{"formula": "PtCoGe", "case": "film, in (010) orientation,, about 9 Å thick (on the ordered crystal's own axes), with Ru for the outermost Co", "xc": "GGA-PBEsol", "net spin moment [μ_B/atom]": 0.13}
{"formula": "RbLi2AcBiSb", "sg": "C2/m", "xc": "mBEEF", "remark": "doubtful", "electron effective mass [m₀]": 0.61}
{"formula": "Ca4Pt8Al5GaSi2", "sg": "Cmm2", "case": "far pair", "xc": "r²SCAN", "minimum Ga–Ga separation [angstrom]": 5.882}
{"formula": "Ni3AsS", "sg": "Pmc21", "case": "(110) surface, 9.5 Å film", "xc": "r²SCAN", "vacuum work function [eV]": 4.88}